Computed values

compound & space group & case & functional & remark & result \\
\hline
phosphorus-doped oxide (PSG) with 1 P per 8 Si (Si₃₂P₄O₇₄ cell) & - & reaction P-O + HF → P-F + H-O of one molecule with one P-O bond, at one 1.59 Å bond picked for a low product, with the attacked P bonded to 4 O, and the leaving O to 2 P at an angle of 132° to the bond, at the transition state & r2SCAN+rVV10 & the glass is a bond-switching model; other bonds change too; the highest of 2 saddles; the H passes by way of another atom; a higher saddle may lie on the way & partial charge of the attacked phosphorus from Bader analysis 3.84 e; q_Bader(leaving O) -1.50 e; Bader effective charge of the F atom originating from the molecule -0.80 e; atoms-in-molecules (AIM) net charge of the transferred hydrogen 0.70 e \\
gas-phase dissociation RhCp(CO)(N2) → RhCp(N2) + CO & - & - & r2SCAN-D4//ωB97X-D3(BJ) & not checked against measurements; a ground state's spin is unsure & bond strength (BDE, 0 K) 2.44 eV \\
amorphous Ga2O3 & - & Ga atom (neighbours O at 1.88, 1.90, 1.92 and 2.29 Å; nearest metal Ga at 2.63 Å; 2.8 Å from the defect) with the most spin in its sphere at an O vacancy holding one H (charge 0; as H on metal; the missing O was bonded to 3 Ga; nearest metals Ga at 1.7 Å, Ga at 1.9 Å, Ga at 2.1 Å, Ga at 2.8 Å and Ga at 3.1 Å) & LAK on r2SCAN geometries & a learned potential made the glass; this form is never the stable one in HSE06 & s-like net spin within the atom's PAW radius 0.125 electrons; p spin population ρ_p inside the atom's PAW sphere 0.078 electrons; l = 2 spin population in the atom's PAW augmentation sphere 0.011 electrons \\
ZrSiO₄ in the amorphous state & - & one He atom, site of lowest insertion energy in one supercell, nearest atom of the unperturbed glass 2.56 Å from its center, tightest contact He–O 2.63 Å & r2SCAN on r2SCAN+rVV10 geometries & not checked against measurements; a learned potential made the glass & incorporation energy E_inc (free-gas reference, negative means bound) 0.06 eV \\
wurtzite AlN & P6₃mc, hexagonal & interstitial oxygen atom & r2SCAN with HSE06 band edges & a lower state may be missing; the host's gap may be too narrow & transition level ε(1+/0) measured from the VBM 1.19 eV; donor ionization energy (1+/0) 4.41 eV; transition level ε(0/2-) measured from the VBM 3.35 eV; transition level ε(0/2-) measured down from the CBM 2.25 eV \\
short-circuited MIM structure (insulator: wurtzite AlN(0001), electrodes: MoSi₂(110)) & - & 8 cation planes thick, tetragonal MoSi2 strained to fit the film, abrupt single-domain model, polarized from bottom to top, with one N moved from the film's outermost layer into the electrode at the top interface, one per 75 Å², neutral cell & LDA on r2SCAN+rVV10 geometries & not checked against measurements; an electrode reconstructed; includes the electrode's rearranging & ΔE for N transfer (film → electrode) 4.22 eV \\
α-cristobalite SiO2(101) with 4.9 single silanols per nm² & - & band of the bend of CH bonded to two C and Ru (mixed with the C-C stretch of CH bonded to two C and Ru; umbrella of CH3 bonded to C; the highest in wavenumber of 5 such; 2 modes per cell) at the reacting site after the step O-H* + Ru(EtCp)(dmpd) → O-Ru(EtCp)* + Hdmpd (dmpd = 2,4-dimethylpentadienyl), 1.6 nm² cell & r2SCAN+rVV10 & not checked against measurements; the product may have lower forms & infrared band strength per cell for out-of-plane polarisation 2.2 km/mol \\
free-standing ZrO₂ slab (parent phase: monoclinic P21/c, orientation: (1̄11), cation layers: 6) & - & La-doped in the first subsurface cation layer, 2 La on Zr sites and 1 oxygen vacancy per 44 Å², unpassivated & r2SCAN on r2SCAN+rVV10 geometries & not checked against measurements & ΔE_sol(La) (hex. La₂O₃ in, monoclinic ZrO₂ out) 0.681 eV per La; vacuum-level step change ΔΔE_vac (doped minus undoped, dopant side minus opposite side) -0.73 eV \\
F_O in amorphous Ga-Zn oxide (Ga:Zn = 1:5) & - & O site with Ga–O = 1.82 Å and Zn–O = 1.96, 2.02, 2.38 Å before defect formation & HSE06 (relaxed in HSE06) & a learned potential made the glass; not checked against measurements; one site in one model & transition level ε(1+/1-) measured down from the CBM -0.23 eV \\
the gas-phase dissociative ionization e⁻ + GeMe3I → GeMe3 + I⁺ + 2 e⁻ & - & - & CCSD(T)//ωB97X-D3(BJ) & not checked against measurements & 0 K thermochemical threshold energy 13.42 eV \\
Cl substituting for Al at the Σ3 (112)[11̄0] symmetric tilt grain boundary in RhAl with the CsCl structure & - & most stable solute configuration, Γ = 1/0.87 atoms/nm² & r2SCAN & - & shortest Cl-Al distance from the solute 2.26 angstrom; shortest Cl-Rh distance from the solute 2.45 angstrom; Bader charge of the chlorine solute -0.71 e; Voronoi volume of the Cl solute 15.0 Å3 \\
InGaZnO₄ in the amorphous state & - & Ga atom (with a share of the trapped electrons; neighbours O at 1.88, 1.90, 2.05 and 2.16 Å; nearest metal Zn at 2.91 Å; 1.86 Å from the defect) at an O vacancy (charge 0; the missing O was bonded to 1 In, 1 Ga and 1 Zn; nearest metals Zn at 1.6 Å, Ga at 1.9 Å, In at 1.9 Å, Ga at 2.6 Å and Ga at 3.0 Å) & r2SCAN & such values missed their lab check; a learned potential made the glass & gallium-71 quadrupolar coupling C_Q -16.3 MHz; η_Q 0.11 \\